Simulation summary

1. Zn5MgO6 (C222, No. 21), +1.6% biaxial (010) strain at constant perpendicular cell length: PET-OMAD-S (machine-learned potential) energy relative to the unstrained cell 5.231 meV/atom, mean in-plane stress, positive in tension 4.320 GPa
2. Ni2Co (C2/m, No. 12), under uniaxial strain of -2% in the [010] direction: PET-OMat-S (machine-learned potential) energy relative to the unstrained cell 2.075 meV/atom, uniaxial stress, positive in tension -3.048 GPa
3. indium fluoride (R-3c, No. 167), +1.5% biaxial (0001) strain at constant perpendicular cell length: optB88-vdW energy relative to the unstrained cell 0.328 meV/atom, mean in-plane stress, positive in tension 0.637 GPa
4. AlPt8 (I4/mmm, No. 139), under uniaxial strain of -1% in the [001] direction: MEAM (force field) energy relative to the unstrained cell 0.693 meV/atom, uniaxial stress, positive in tension -1.474 GPa
5. VHf6Sb2 (P-62m, No. 189), +3.6% [1-100]/[0001] shear strain: MACE-MPA-0 (machine-learned potential) energy relative to the unstrained cell 6.044 meV/atom, shear stress 2.530 GPa
6. CaSrNaKI6 (R3, No. 146), under uniaxial strain of -1% in the [11-20] direction: GGA-PBEsol energy relative to the unstrained cell 0.164 meV/atom, uniaxial stress, positive in tension -0.113 GPa
7. RuTiHf2 (P4/mmm, No. 123), (001) in-plane biaxial strain of +0.75%: MACE-MPA-0 (machine-learned potential) energy relative to the unstrained cell 1.391 meV/atom, mean in-plane stress, positive in tension 1.602 GPa
8. ZrAl3-type InPd3 (I4/mmm, No. 139), +1.5% uniaxial deformation along [001], cell otherwise fixed: r²SCAN energy relative to the unstrained cell 2.105 meV/atom, uniaxial stress, positive in tension 2.829 GPa
9. BaAl4O7 (C2/c), +3.6% uniaxial strain along [001], other dimensions held: HSE (remark: doubtful: two programs disagree under PBEsol) energy relative to the unstrained cell 10.56 meV/atom
10. HgCd5S3TeSe2 (Cm, No. 8), (001) in-plane biaxial strain of -2.4%: r²SCAN energy relative to the unstrained cell 7.128 meV/atom, mean in-plane stress, positive in tension -1.606 GPa
11. NiMo2 (I4/mcm, No. 140), (001) in-plane biaxial strain of -1.6%: EAM (force field) energy relative to the unstrained cell 10.77 meV/atom, mean in-plane stress, positive in tension -7.665 GPa
12. Sn2Cu4Sr (I4/mcm, No. 140), (001) in-plane biaxial strain of +1.2%: HSE12s (remark: doubtful) energy relative to the unstrained cell 2.369 meV/atom